Calculations on scheelite WSrO4 (space group I41/a, No. 88) (at 6 GPa) with PBE yield a cell volume per atom of 14.1 A^3/atom.